Hf5ZrVSb2 (space group #38) by WC (remark: doubtful: it includes the strain energy of another functional's geometry) → ΔH_mix relative to Zr6VSb2 (P-62m) and Hf6VSb2 (P-62m) 11.82 meV/atom